Calculated properties

compound	symmetry	case	functional	result
COTe	R3m	-	DFT (LDA)	theoretical lowest direct bandgap 3.118 eV
B20 FeSi	-	under biaxial strain of -3% in the (110) plane	PET-MAD-S 1.6 (machine-learned potential)	mean atomic volume 10.3 A^3/atom
Pt6ScZn	P4/mmm	-	r²SCAN+SOC	theoretical energy band gap 0.00 eV
Se6Te2Ti3Zr	P3m1	-	r²SCAN+rVV10	D_calc 5.463 g/cm3; average nearest-neighbor distance ⟨dNN⟩ 2.623 Å; lattice constant a 3.673 Å; cell length c 25.08 Å; mean Ti-site bond distance (CN = 6) 2.636 Å